Calculated properties

Task: estimate the WC result for a neutral vacancy on the Ta sublattice in Pt2Ta (Immm) (supercell of 27 atoms, under tantalum-rich conditions) (remark: doubtful: it includes the strain energy of another functional's geometry).
Answer: formation energy 3.97 eV

Q: What does HSE06 give for the O2ScY(11-20) surface (R-3m) (10.6 Å thick)?
A: The work function is 2.35 eV.

Task: estimate the r2SCAN+SOC result for a neutral vacancy on the In sublattice (next to 2 P and 2 Sb) in In6NPSb4 (Pmm2) (simulation box of 24 atoms).
Answer: density of states within about 0.4 eV of the Fermi level 0.389 states/eV per atom

Q: What does vdW-DF2 give for Co2HfSi2 (I4/mmm)?
A: The density of states within about 0.4 eV of the Fermi level is 0.624 states/eV per atom.

Q: What does r2SCAN give for MgZrRhGa (F-43m) (remark: doubtful: two programs disagree under PBEsol)?
A: The refractive index at 589 nm is 3.111.

Task: estimate the PBEsol result for Y2ZnAuAl4 (Pm).
Answer: volume 18.8 Å³/atom

Q: What does HSE06 give for the CoPSrZn(101) surface (P4/nmm) (3.5 Å thick) (remark: doubtful)?
A: The density of states within about 0.2 eV of the Fermi level is 0.305 states/eV per atom.

Q: What does HSEsol+SOC give for the Ir2MgSc3(110) surface (P4/mmm) (4.4 Å thick) (remark: doubtful: it includes the strain energy of another functional's geometry)?
A: The surface energy is 1.52 J/m2.

Q: What does optB86b-vdW give for a neutral Bi-on-Se antisite (site 2 of 2) in HBiSe2O6 (Cmc21) (60-atom cell)?
A: The net spin moment of the cell is 0.999 μB and the largest spin moment on one atom is 0.162 μB.

Task: estimate the SCAN+rVV10 result for the Al3Mo2V2(0001) surface (R-3m) (18.4 Å thick) (remark: doubtful: it includes the strain energy of another functional's geometry).
Answer: surface energy 2.43 J/m2

Task: estimate the r2SCAN result for the (11-20) face of MoN2 (molybdenum dinitride) (P-6m2) (5.8 Å thick).
Answer: mean distance to the nearest neighbour 1.573 Å, distance between the film's outermost nuclei 4.329 Å and shortest distance between two atoms 1.313 Å

Task: estimate the LDA result for the Cd2S3SeZn2(11-20) surface (R3m) (4.0 Å thick).
Answer: electron affinity 3.61 eV